Simulation summary

We ran r2SCAN with a full core hole on an O atom (neighbours Ga at 1.84 Å (which has 4 O), Ga at 1.88 Å (3 O), In at 2.07 Å (5 O); 2.97 Å from the defect) at an O vacancy (charge 0; the missing O was bonded to 1 In, 1 Ga and 1 Zn; nearest metals Ga at 1.5 Å, Zn at 1.7 Å, In at 2.3 Å, Zn at 3.0 Å and Zn at 3.2 Å) in amorphous InGaZnO4 of low density (5.24 g/cm³) (remark: such values missed their lab check; a learned potential made the glass; the structure isn't a minimum in HSE06) and found that its O K-edge XAS onset shift vs. the same atom in the defect-free structure is -0.56 eV and its defect-induced shift of the same atom's O K-edge absorption centroid is -0.01 eV.

When a single Br atom inserted into amorphous Ta$_2$N (in one cell, at the highest saddle of the easiest endless path, with nearby atoms Ta 2.47, Ta 2.51, Ta 2.52, Ta 2.56, Ta 2.58, Ta 2.76 Å away, without zero-point energy) is calculated with r2SCAN (remark: not checked against measurements; a site's energy may be too low, if the glass itself settled; a most stable site has a host atom moved to another place, and a lower one may have been missed; for H in metallic glasses such barriers are mostly above the measured ones; a learned potential made the glass), the E$_a$ for diffusion is 4.66 eV.